Calculated properties

| formula | symmetry | case | theory | remark | log10 of the vacancy concentration per host atom required to trap 50% of the Cl at 100 °C | log10 of the vacancy concentration per host atom required to trap 50% of the Cl at 400 °C | log10 of the vacancy concentration per host atom required to trap 50% of the Cl at 800 °C |
|---|---|---|---|---|---|---|---|
| NbN | P-6m2, #187 | Cl at a vacancy trap on the Nb sublattice | PBEsol on rescaled r2SCAN geometries | not checked against measurements; the small cell strains the interstitial, raising its energy | -68.9 | -38.4 | -24.3 |